Calculated properties

a-InZnO (In:Zn = 5:1), O atom (neighbours In at 2.00 Å (which has 4 O), In at 2.03 Å (5 O), In at 2.19 Å (5 O); 3.04 Å from the defect) at an O vacancy (charge +2; the missing O was bonded to 1 In and 2 Zn; nearest metals In at 2.4 Å, Zn at 2.4 Å, Zn at 2.7 Å, In at 3.6 Å and In at 3.7 Å)
functional: HSE06 ΔSCF on r2SCAN geometries
remark: not checked against measurements; a learned potential made the glass; without the cell's charged background, about 0.2 eV higher per unit of positive charge
core-level O 1s binding-energy shift (relative to its element's mean in the defect-free film): 0.63 eV